H2F3⁻ attack on a Si(OSiH3)2(OH)-OSiH3 cluster representing SiO2 with Si–O bond rupture in aqueous medium (associative pathway, 3 additional explicit waters, etchant concentration 1 mol/L) was studied in PBE0-D3(BJ)/SMD//B3LYP-D4 (remark: this method missed its lab check), where its Gibbs free energy change from the separated reactants to the product complex at 25 °C equals 24.1 kJ mol⁻¹. the reaction MoO2Br2* + BH2* → MoO2Br* + BH2Br* on Mo(111) was studied in RPBE//rev-vdW-DF2 (remark: only an estimate, as no saddle converged; a reactant or product has no intact minimum), where its activation barrier from reactants adsorbed at infinite separation equals 1.47 eV. Within r2SCAN+rVV10, hydroxylated monoclinic HfO2(-111), with 2.3 terminal OH and 2.3 bridging OH per nm², after replacing 4.6 OH per nm² by Br (1.31 nm² cell) (remark: from a provisional projection) is found to have an initial mean ICOHP of intact Hf–O backbonds, surface Hf later bonded to 1 added Br of -4.22 eV and a post-modification mean ICOHP of surviving back bonds to O at surface Hf bonded to 1 added Br of -4.42 eV. Within DFT-r2SCAN, an O atom (bonded to 1 In, 1 Ga and 1 Zn; 2.07 Å from the defect) at interstitial H (charge +1; as a hydroxyl; nearest metals In at 2.6 Å, In at 2.8 Å, Ga at 2.8 Å, In at 2.9 Å and Ga at 3.1 Å) in In-Ga-Zn oxide (amorphous, 2:1:1 metal atomic ratio) (remark: such values missed their lab check; a learned potential made the glass) is found to have a C_Q(¹⁷O) of 3.21 MHz and an asymmetry parameter η of the electric field gradient tensor of 0.87. Within r2SCAN+rVV10, Ruddlesden-Popper Ca2TiO4 (stress-free, space group Pbca) (remark: not checked against measurements) is found to have a mean calcium–ligand distance of 2.409 Å, a minimum Ca bond distance d_min of 2.263 Å, a Ca-site ECoN of 6, a maximum atomic displacement of Ca relative to its ideal position of 0.18 Å, a mean titanium–ligand distance of 1.947 Å and a minimum Ti bond distance d_min of 1.937 Å. Within HISS, O_i defect in amorphous In-Ga-Zn oxide, cation ratio In:Ga:Zn = 4:2:3 (at a site where it rests at charge 0 as a peroxide ion, with O bonded to Ga at 1.96 Å, In at 2.19 Å, and O bonded to In at 2.09 Å, Zn at 2.19 Å, In at 2.64 Å, Fermi level at the conduction band minimum, against ½O2) (remark: a learned potential made the glass; not checked against measurements, and a related check on crystals missed; a single hole may be bound too weakly; one site in one model; includes a lasting rearrangement of the glass) is found to have a defect formation energy E^f[X^q] for q = -1 of -0.05 eV. A single vacancy (V_C) in diamond (carbon) (N↑ − N↓ equivalent to 1 μB at q = +1 and 0 μB at q = 0) was studied in DFT-r2SCAN (remark: the spin is unsure; may be a broken-symmetry spin state), where its ΔQ in the one-dimensional configuration coordinate diagram (+1/0) equals 0.31 amu^½ Å and its maximum ionic displacement between the +1 and 0 charge states equals 0.03 Å. Within DFT-HSE06, a regular Si-Si bond with added 2 H near the interface of SiO2 on Si(001) (z = 0.2 Å into amorphous SiO2, with z = 0 at interface 2) (remark: one site in one model; the passivant doesn't stay bonded at the defect) is found to have a net spin moment, q = +2 of 0.00 μ_B. The reaction O-H* + GaMe3 → O-GaMe2* + CH4 (GaMe3 = trimethylgallium) on amorphous Al2O3 with 7.2 OH per nm² (1.11 nm² cell) was studied in r2SCAN+rVV10 (remark: this method missed its lab check on barriers; one patch of a glass that a learned potential made; the slab has a lower form), where its TS energy relative to separated reactants equals -0.90 eV. The γ-line for a rigid shift of 1/3[11-20] on the (0001) plane of titanium disilicide (TiSi2) in P6222, no. 180 (interlayer distance across the slip plane: 2.19 Å) was studied in PBEsol on r2SCAN geometries (remark: not checked against measurements), where its unstable stacking energy, atoms relaxed laterally as well as along the fault normal equals 1291 mJ/m². Al(hfac) adsorbed on Rh(111) (hfac: hexafluoroacetylacetonate) was studied in rev-vdW-DF2, where its d_max(C-F) within the adsorbate equals 1.36 Å. AlCl2I* on Al/Sc-terminated Al3Sc(111) was studied in rev-vdW-DF2 (remark: some starts fell apart, so it may be short-lived), where its internal Al-I bond length of the adsorbate equals 2.79 Å. Within DD-PBE0, an interstitial O2 molecule in amorphous In-Ga-Zn oxide (In:Ga:Zn = 3:1:2) (at a site beside a void where it rests at charge 0 as a triplet O2 molecule, with O bonded to no metal, and O bonded to no metal, Fermi level at the conduction band minimum, against O2 gas) (remark: a learned potential made the glass; not checked against measurements, and a related check on crystals missed; without dispersion; one site in one model) is found to have a defect formation energy E^f[X^q] for q = 0 of 0.77 eV, a defect formation energy E^f[X^q] for q = -1 of 0.16 eV and a defect formation energy E^f[X^q] for q = -2 of 0.04 eV. Within a mean-field microkinetic model on RPBE//rev-vdW-DF2 (worse than guessing on published processes), RhSi thermal ALD with sequential RhCp(CO)2 and SiH3Cl pulses on Si-terminated RhSi(011) (MnP-type cell with b < a < c) (doses: 10 Pa for 2 s then 100 Pa for 10 s, with 5 s purges) (remark: this model missed its lab check; the model has no sink for the precursor's carbon, so any that stays limits growth; some by-products' volatility is assumed; no growth of RhSi; that may be false, as this functional puts deposition too far uphill) is found to have a net Rh GPC at 100 °C of 0.00 atoms/nm² and a net Si GPC at 100 °C of 0.00 atoms/nm². Within PBE0-D3(BJ)//ωB97X-D3(BJ), the gas-phase dissociation AlMeBr2 → AlMeBr + Br (remark: not checked against measurements) is found to have a BDE(0 K) of 4.27 eV. Within CCSD(T)//ωB97X-D3(BJ), the gas-phase abstraction pathway from SiH2Cl2 + CH3 to SiHCl2 + CH4 is found to have a Δ_rH(298 K) of -50.0 kJ mol⁻¹. A surface Ir atom (bonded to 9 Ir, and to Si of the adsorbate; 1.2 Å below the adsorbate-free surface's top heavy atom) beside intact adsorbed SiH2 on Ir(111) slab with a p(2×2) array of O adatoms in threefold fcc positions (¼ monolayer) (surface coverage 0.98 nm⁻²) was studied in PBEsol ΔSCF on r2SCAN+rVV10 geometries (remark: its lab check passed, but had no case like this; at best metastable, as a reacted form is lower; a bond of the surface opens), where its Ir 4f7/2 binding energy (referenced to the Fermi level, calibrated to one measured line) equals 60.29 eV and its iridium 4f7/2 core-electron binding energy shift (ΔCEBE) from the same level in the substrate equals -0.52 eV. Substitutional Pt on the Si site (Pt_Si) in α-quartz silicon dioxide in P3221, no. 154 (most stable geometry for each charge state) was studied in DD-r2SCAN (remark: the spin is unsure; not checked against measurements), where its charge-state +1 relaxation volume, Fermi level pinned to the valence band edge equals -0.9 Å^3 and its V_rel (q = +1, E_F = CBM) equals 19.7 Å^3. Within r2SCAN ΔSCF, a Hf–O defect pair (Hf_In–O_i) in bixbyite indium sesquioxide (charge +1, on the In site with 6 O at 2.13 to 2.23 Å, atom: O with 1 O at 1.48 Å, 1 Hf at 2.12 Å and 2 In at 2.18 to 2.30 Å, bonded to the defect's own O) (remark: such values missed their lab check) is found to have a ΔE_B(O 1s) relative to the perfect crystal of 2.98 eV, an initial-state O 1s binding-energy shift with respect to the pristine crystal of 2.64 eV and a final-state term of the O 1s CLS (referenced to the defect-free bulk) of 0.34 eV. the CH3C(C)C(CH2)(CH3)O adsorbate on Ru(0001) was studied in rev-vdW-DF2 (remark: this method missed its lab check), where its formation energy referenced to gas-phase CH4, H2O and H2 equals 4.32 eV. Within transition-state theory on RPBE with r2SCAN+rVV10's prefactor, a single Al adatom at an A step (with a square microfacet) of Cu(111) (remark: the same calculation in r2SCAN+rVV10 missed its lab check on barriers) is found to have a jump rate per path over the step edge to the lower terrace at 25 °C of 630000 s⁻¹, a jump rate per path over the step edge to the lower terrace at 100 °C of 1.4e+07 s⁻¹, a jump rate per path over the step edge to the lower terrace at 250 °C of 5.1e+08 s⁻¹ and a jump rate per path over the step edge to the lower terrace at 400 °C of 3.7e+09 s⁻¹. A Ga atom (bonded to 4 O; 3.82 Å from the defect) at an O vacancy holding one H (charge +1; as H on metal; the missing O was bonded to 3 In and 1 Ga; nearest metals Ga at 2.1 Å, In at 2.2 Å, In at 2.3 Å, In at 2.6 Å and Zn at 3.6 Å) in In-Ga-Zn oxide (amorphous, 3:2:1 metal atomic ratio) was studied in DFT-r2SCAN (remark: not checked against measurements; a learned potential made the glass; without the cell's charged background, about 0.2 eV higher per unit of positive charge; with the core hole its sign may differ), where its initial-state chemical shift of the Ga 1s binding energy from its mean in the defect-free film equals 0.67 eV and its initial-state contribution to the Ga 1s binding energy shift, referenced to the same atom with no defect present equals -0.10 eV. Within LC-ωPBE-D3(BJ)/SMD//B3LYP-D4, the aqueous cleavage of the Ti-N bond of Ti(OH)3-NH2 (a cluster model of the oxidised surface of a nitride of Ti) by H2O2 (keeping its O-O bond) (3 further explicit waters, etchant at 1 mol/L, a path on which the metal first binds the new group) (remark: this method missed its lab check; the change with temperature is unreliable; the metal has fewer neighbors than in many solids, so may react far more easily than its film; the metal may hold too few waters; ωB97M-V's barriers on metals are below measured ones) is found to have a log10 of the Eyring rate constant per bond (s⁻¹) at 80 °C and 1 M etchant of 5.1. Within r2SCAN ΔSCF on r2SCAN+rVV10 geometries, a Cl atom (in Cl2Ti; bonded to Ti, and to W of the surface; one of 2 alike) of reacted TiCl4 (split into Cl2Ti (on W) and 2 × Cl (on W)) on adsorbate-free W (110) facet (surface coverage 0.88 nm⁻²) (remark: its lab check passed, but had no case like this; other products may be lower) is found to have a Cl 2p3/2 binding energy (referenced to the Fermi level, calibrated to one measured line) of 198.97 eV.